Simulation summary

[rev-vdW-DF2//r2SCAN+rVV10] α-cristobalite SiO2(101) with 4.9 single silanols per nm², reaction O-AlMeCl* + H → O-AlCl(CH2)* + H2 (hydrogen abstraction by a radical; following O-H* + AlMe2Cl → O-AlMeCl* + CH4; the grafted Al is bonded to one O and one OH of the surface), 1.63 nm² cell (remark: not checked against measurements; no other adsorption site was searched): adsorption energy before reaction (negative if bound) = -0.07 eV